Simulation summary

According to r2SCAN+rVV10, HgAu2 (Immm) has a compression modulus of 130 GPa. At the r2SCAN+U level, VNbBa2O6 (I4/mmm) shows a maximum on-site magnetic moment of 1.49 μB, a Js of 0.00 T and an energy by which FM order is favored over the best competing order of -35 meV per magnetic atom. According to r2SCAN+rVV10, MoSb2 (C2/m) has a volume of 21.2 Å³ per atom. According to r2SCAN+U, V3Ni2AgCa2O12 (I41/acd) has a volume of 11.9 Å³ per atom. At the G0W0@r2SCAN level, Bi4S5 (I4/m) (start: r²SCAN) shows a G0W0 quasiparticle lifetime of electrons 2 eV above the Fermi level of 3.7 fs, a G₀W₀ IMFP for 2 eV electrons of 2.6 nm, a quasihole lifetime at 2 eV from one-shot GW of 25.0 fs, an inelastic mean free path (IMFP) of 2 eV holes from G₀W₀ of 6.0 nm and a G₀W₀ IMFP for 5 eV electrons of 1.5 nm. According to r2SCAN+rVV10, Hf2B3 (Cmcm) has a ρ of 11.74 g/cm³, an E_compound − E_competing phases of 6 meV/atom, an atomization energy per atom of 7.44 eV atom⁻¹ and a N(EF) of 0.23 per eV per atom. At the r2SCAN+rVV10 level, Th(CN2)2 (Fddd) shows a compression modulus of 126 GPa. According to r2SCAN+rVV10, ZrHf7O16 (P1) has a modulus of elasticity in shear of 120 GPa and a modulus of elasticity of 306 GPa. At the r2SCAN+rVV10 level, a (11-2)-oriented surface of K4Te3S3 (P1) shows a surface formation energy of 0.34 J/m². According to r2SCAN meta-GGA, Be2ZnN2 (R-3m) has a compression modulus of 171 GPa. According to r2SCAN meta-GGA, rocksalt dysprosium monoantimonide has an electrical resistivity due to phonon scattering at 300 K in the direction of highest conductivity, calculated with r²SCAN of 21.99 μΩ cm, a r2SCAN electrical resistivity anisotropy ratio (max/min) of 1.00, a resistivity due to phonon scattering at 77 K, calculated with Ziman's formula of 3.78 μΩ cm, a temperature coefficient of the phonon-limited resistivity at 300 K in r2SCAN of 0.354 % per K, a τ_Drude (300 K, r2SCAN) of 41.3 fs and a r2SCAN plasma frequency of 2.32 eV. At the r2SCAN+U level, CuTa2O6 (copper(II) tantalate) (P21/c) shows a ρ of 8.41 g/cm³ and an E_compound − E_competing phases of 21 meV/atom.